Simulation summary

| formula | space group | system | method | E_vac − E_F [eV] |
|---|---|---|---|---|
| CoPd2 | C2/m | (100) surface, 9.7 Å film | HSE06 | 4.48 |
| RhPt4(110) surface | I4/m | 4.4 Å thick film | PBEsol | 5.58 |